First-principles data

formula & theory & shortest adatom–Ni bond length at the saddle point of the hop with the lowest activation energy [angstrom] & elevation above the unadsorbed surface's outermost atom at the activated state of the easiest hop [angstrom] & atoms-in-molecules (AIM) charge at the saddle point of the minimum-barrier hop [e] & magnitude of the adatom's Hirshfeld magnetic moment (spin only) at the easiest hop's transition state [μB] \\
\hline
isolated Al adatom on Ni(100) & RPBE & 2.32 & 1.90 & 0.85 & 0.03 \\